First-principles data

* sulphotsumoite (Bi3Te2S), Cr-for-Bi substitution (Cr(Bi)) (next to 3 Bi), substitution level 1/18: PBEsol (remark: doubtful: the run may have ended in a false, metastable or unconverged electronic or spin state) total spin moment ms of the cell 0.000 Bohr magnetons, maximum site-projected spin moment 0.000 Bohr magnetons
* Sc5Fe (100) (No. 12), thickness t = 20.4 Å: PBEsol density of electronic states g(E) within roughly 0.2 eV on either side of the Fermi level 1.305 states/eV per atom
* In5AlP4As2 (Pm), Hg substituting for Al, 1 in 4: MACE-MPA-0 (machine-learned potential) substitution energy 1.45 eV
* Rh2Ni2AsP (P4mm): r2SCAN bulk modulus K 219 GPa
* Sr2MgGa3Al4 (No. 21): HSE06 density of electronic states g(E) within roughly 0.4 eV on either side of the Fermi level 0.218 states/eV per atom
* SrAuZnSi2 (I-4m2): SevenNet-l3i5 (machine-learned potential) lowest zone-center optical phonon frequency (negative if imaginary) 38.92 cm⁻¹
* TlMnAsI6 (11-20) (No. 149), thickness t = 7.3 Å: HSE06 net magnetization 0.56 Bohr magnetons per atom
* Ba2YS3, film, in (10-10) orientation,, ≈14-Å-thick layer with the outermost Ba substituted by Pb, indices in the ordered crystal's lattice basis: HSE12s+SOC density of electronic states g(E) within roughly 0.2 eV on either side of the Fermi level 0.330 states/eV per atom